CaAl<sub>3</sub> (#221) / r²SCAN / density: 2.57 g/cm³ / energy above competing phases: 127 meV/atom / cohesive energy: 3.37 eV/atom / states at Fermi level: 0.27 per eV per atom
Te<sub>7</sub>S<sub>2</sub> (#5) / r2SCAN+rVV10 / density: 5.57 g/cm³ / energy above competing phases: 21 meV/atom / cohesive energy: 2.61 eV/atom
Cu<sub>2</sub>Ta<sub>4</sub>O<sub>11</sub> (#19) / r2SCAN+U / density: 8.16 g/cm³ / energy above competing phases: 24 meV/atom
PrBiHf<sub>2</sub>O<sub>7</sub> (#9) / r²SCAN / density: 8.61 g/cm³ / energy above competing phases: -2 meV/atom
HfN (#194) / PBEsol / density: 14.00 g/cm³ / energy above competing phases: 21 meV/atom / states at Fermi level: 0.32 per eV per atom [lab value: HfN (Fm-3m): density 14 g/cm³]
Sm<sub>5</sub>Ir<sub>2</sub>O<sub>12</sub> (#88) / r²SCAN / density: 8.88 g/cm³ / energy above competing phases: 54 meV/atom
RaBaSi (#62) / r²SCAN / density: 5.36 g/cm³ / cohesive energy: 3.10 eV/atom
SnSiF<sub>6</sub> (#166) / r2SCAN+rVV10 / density: 4.65 g/cm³ / energy above competing phases: 21 meV/atom / cohesive energy: 4.74 eV/atom
Hf<sub>8</sub>O<sub>15</sub> (#1) / r²SCAN / density: 10.07 g/cm³ / energy above competing phases: 47 meV/atom / cohesive energy: 7.74 eV/atom
Co<sub>5</sub>In<sub>11</sub> (#10) / r²SCAN / density: 8.12 g/cm³ / cohesive energy: 3.09 eV/atom / states at Fermi level: 0.118 per eV per atom
K<sub>2</sub>TiCl<sub>6</sub> (#14), spin-unpolarized / r2SCAN+U+rVV10 / density: 2.46 g/cm³ [lab value: K2TiCl6 (Fm-3m): density 2.4 g/cm³ (298 K)]
GaSiCN (R3m) / r²SCAN / density: 4.78 g/cm³ / energy above competing phases: 83 meV/atom / cohesive energy: 5.49 eV/atom
ZrMoGeC (P-6m2) / PBEsol / density: 7.84 g/cm³ / energy above competing phases: 22 meV/atom / states at Fermi level: 0.34 per eV per atom
K<sub>6</sub>Hf<sub>2</sub>ZrTe<sub>6</sub>Cl<sub>3</sub> (#162) / r2SCAN+rVV10 / density: 4.71 g/cm³ / energy above competing phases: 32 meV/atom / cohesive energy: 3.92 eV/atom / states at Fermi level: 0.24 per eV per atom
SnGeSe2 (R3m) / r2SCAN+rVV10 / density: 5.79 g/cm³ / energy above competing phases: 64 meV/atom / cohesive energy: 3.53 eV/atom
2H-TaTe2 (P63/mmc) / r2SCAN+rVV10 / density: 8.75 g/cm³ / energy above competing phases: 24 meV/atom / states at Fermi level: 0.15 per eV per atom [lab value: TaTe2 (monoclinic, C2/m): density 9.4 g/cm³ (298 K)]